First-principles data

Crystal & Symmetry & Case & Theory & Remark & Result \\
\hline
ScZrS$_{3}$ & P$\bar{6}$c2, hexagonal & - & hybrid DFT (HSE06) & - & V/N 22 Å^3/atom \\
TaRuRhNi & Pmmm, orthorhombic & Pt substituting for Ru, 1 in 8 & hybrid DFT (HSE06) & - & density of states N(E) averaged over approximately E$_{F}$ ± 0.4 eV 0.505 states/eV per atom \\
MoPd$_{3}$Se$_{8}$ & R$\bar{3}$, rhombohedral & - & DFT-PBEsol & - & formation enthalpy -0.3 eV atom⁻¹ \\
Zn$_{2}$GeSiN$_{4}$ & Pm, monoclinic & neutral N on the Zn site (4-fold site), 32-atom cell, from the pure elements & hybrid DFT (HSE06) & - & E$_{f}$ 5.2 eV \\
(100) NaAuO$_{2}$ surface & Cmcm, orthorhombic & 5.4 Å film & HISS & - & electron affinity χ 2.9 eV \\
Y$_{8}$C$_{3}$N & R$\bar{3}$m, rhombohedral & neutral Y monovacancy (next to 2 C and 1 N), 24-atom cell & HSE12 & - & density of states N(E) averaged over approximately E$_{F}$ ± 0.4 eV 0.447 states/eV per atom \\
Pd$_{3}$Ni$_{5}$Ge$_{4}$ & Pm, monoclinic & neutral interstitial C, 24-atom cell & DFT (r2SCAN) & - & density of states N(E) averaged over approximately E$_{F}$ ± 0.4 eV 0.450 states/eV per atom \\
RbAlS$_{2}$ & C2/c, monoclinic & - & DFT (LDA) & - & Voigt–Reuss–Hill shear modulus 10.90 GPa; E$_{Hill}$ 28.16 GPa; median of the optical transition energies 6.930 eV; isotropic Poisson ratio (VRH) 0.292; v$_{L}$ (polycrystal) 3.613 km/s; shear sound speed (polycrystalline) 1.960 km/s \\
orthorhombic Al1 Ir1 Ni1 Y2 & Imm2 & point defect V$_{\mathrm{Ni}}^{×}$, 30-atom cell & DFT (r2SCAN) & - & density of states N(E) averaged over approximately E$_{F}$ ± 0.4 eV 0.700 states/eV per atom \\
(110) ordered Hf$_{0.5}$Ti$_{0.5}$Te$_{2}$ surface & Imma, orthorhombic & 8.3 Å film & hybrid DFT (HSE06) & doubtful & calculated band-gap energy 0.3 eV \\
Mn$_{3}$FeAu$_{8}$Zn$_{4}$ & Pm$\bar{3}$m, cubic & - & DFT (LDA) & - & density of states N(E) averaged over approximately E$_{F}$ ± 0.4 eV 0.521 states/eV per atom; spin polarisation near the Fermi level -42.76 %; maximum atom-resolved spin moment 3.569 Bohr magnetons; magnetocrystalline anisotropy per atom (positive favours an easy axis over an easy plane) 0.000 meV atom⁻¹; magnetocrystalline anisotropy energy density (positive for an easy axis) 0.000 MJ/m³; M$_{orb}$ for the most magnetic atomic species -0.018 Bohr magnetons \\
Ti$_{8}$Ta$_{6}$Al & R$\bar{3}$, rhombohedral & - & DFT-PBEsol & - & formation enthalpy 0.0 eV atom⁻¹ \\
Zn$_{5}$SSe$_{2}$Te$_{2}$ & Cm, monoclinic & - & PET-OMat-S (machine-learned potential) & - & Voigt–Reuss–Hill shear modulus 25.41 GPa; E$_{Hill}$ 65.39 GPa; isotropic Poisson ratio (VRH) 0.287; v$_{L}$ (polycrystal) 4.080 km/s; shear sound speed (polycrystalline) 2.232 km/s; Debye temperature from elastic wave velocities 252.9 K \\
Pt$_{5}$AlSn & P4/mmm, tetragonal & neutral Sn on the Pt site (11-fold site), 28-atom cell & rSCAN & - & density of states N(E) averaged over approximately E$_{F}$ ± 0.4 eV 0.246 states/eV per atom \\
CdGeN2 & I-42d & Ag substituting for Cd, 6.25% Ag & DFT (r2SCAN) & - & cell length a 4.928 Å; cell length c 8.588 Å; average distance from the impurity site to the 4 nearest atoms 2.272 Å; relative variation of the volume per atom -0.120 % \\
(001) Ni$_{4}$Al surface & Imma, orthorhombic & 11.9 Å film & hybrid DFT (HSE06) & doubtful: it includes the strain energy of another functional's geometry & surface energy 1.8 J/m2 \\